DFT results

r²SCAN run on Al2 Ga3 Y1 [P3̄m1, #164], (112̄0) surface plane, 4.5 Å thick finished: E_vac − E_F = 4.12 eV
PET-OMAD-S (machine-learned potential) run on Pt5 Sc1 Zn4 [P4/mmm, #123] finished: formation enthalpy = -0.69 eV atom⁻¹
SCAN+rVV10 run on Mo2 Nb1 W3 [P4/mmm, #123], neutral Va_W (next to 4 Mo and 4 W), 24-atom supercell finished: near-Fermi-level density of states (DOS, window half-width ≈ 0.4 eV) = 0.619 states/eV per atom
HSEsol run on Hf1 Ir5 Ta4 [P4/mmm, #123] finished: calculated electronic band gap = 0.00 eV
vdW-DF2 run on Au1 Cu2 Ni1 Sn2 [C2/m, #12], (100) surface plane, 19.5 Å thick finished: E_vac − E_F = 4.72 eV
N12 run on ordered ScGa₂.₅Al₀.₅ [Pbam, #55], neutral Ga_Al, relative to the pure elements, supercell of 32 atoms (remark: doubtful: it includes the strain energy of another functional's geometry) finished: defect formation enthalpy ΔH_f = -0.18 eV
EAM (force field) run on Co1 Cu6 Ni1 [P3m1, #156] finished: V/N = 11.8 Å^3/atom
r²SCAN run on Al3 Hf2 Ir1 [P6₃/mmc, #194] finished: V/N = 16.5 Å^3/atom
r²SCAN run on Br3 Cu2 Hg1 I1 [Cm, #8], neutral Va_Br (site 1 of 2), relative to the pure elements, supercell of 35 atoms finished: defect formation enthalpy ΔH_f = 1.68 eV
r²SCAN run on Fe1 Ir1 Ta2 V4 [Pm, #6] finished: mean interatomic distance between vanadium and its 14 nearest neighbouring atoms = 2.811 angstrom, mean interatomic distance between tantalum and its 14 nearest neighbouring atoms = 2.819 angstrom
GGA-PBEsol run on Al2 Co2 Ni3 [C2/m, #12], (001) surface plane, 11.2 Å thick finished: near-Fermi-level density of states (DOS, window half-width ≈ 0.2 eV) = 1.130 states/eV per atom, spin polarization P close to the Fermi level = -53.29 %, highest spin moment of any atom = 1.600 μB
GGA-PBEsol run on In4 Sc5 Zr1 [P4/mmm, #123], (110) surface plane, 9.3 Å thick finished: near-Fermi-level density of states (DOS, window half-width ≈ 0.2 eV) = 0.927 states/eV per atom